Simulation summary

HSE06 run on MnBi2GeS6 in R3, Cd substituting for Bi (site 1 of 2), 1 in 6 (remark: not the ground state; doubtful: the moment doesn't fit the electron count, so bands are partly filled on this k-mesh) finished: cell spin magnetic moment = 11 μ_B, maximum local spin moment = 4.367 μ_B
PBEsol run on orthorhombic C1 Hf3 Sb1 in Cmcm, (100) slab, 7.0 Å thick film finished: work function = 3.45 eV